DFT results

formula; space group; theory; remark; net magnetic moment [μB per atom]
Fe3GaAlB3; No. 51; r2SCAN; -; 0.00
KBa4Au5; Cmcm; PBE; -; 0.00
CoRhO2(OH)2; Cm; r2SCAN+rVV10; -; 0.00
Y2TeS2; Immm; r2SCAN; -; 0.00
ScTaNi2P2; No. 31; r2SCAN; -; 0.00
BaSiN2; No. 64; r2SCAN+rVV10; -; 0.00
KTh2Si6; No. 191; PBE; -; 0.00
SmAlO3; No. 62; r2SCAN; 4f moments left out; 0.00
scheelite-type LiScF4; -; r2SCAN; -; 0.00
Ho2RuPt; Fm-3m; r2SCAN; 4f moments left out; 0.00
ErNiSi2; Cmcm; r2SCAN; 4f moments left out; 0.00
LaSi2; P6/mmm; PBE; -; 0.00
Sc3SnB; No. 221; r2SCAN+rVV10; -; 0.00
SrIrBe2; No. 166; r2SCAN; -; 0.00
LaCd3P3; No. 62; r2SCAN; -; 0.00
SiTe; No. 166; r2SCAN+D4; -; 0.00
BeGa2I4; No. 14; r2SCAN+rVV10; -; 0.00
ZrPSe; P4/nmm; r2SCAN+rVV10; -; 0.00
Mo5GeB2; No. 140; r2SCAN+rVV10; -; 0.00
MoTcP; P-62m; r2SCAN; -; 0.00
NdAuO2; P63/mmc; r2SCAN; 4f moments left out; 0.00
KCaI3; No. 63; r2SCAN+rVV10; -; 0.00
Na3BaYO4; No. 8; r2SCAN; -; 0.00
BaBe3Se4; No. 12; r2SCAN+rVV10; -; 0.00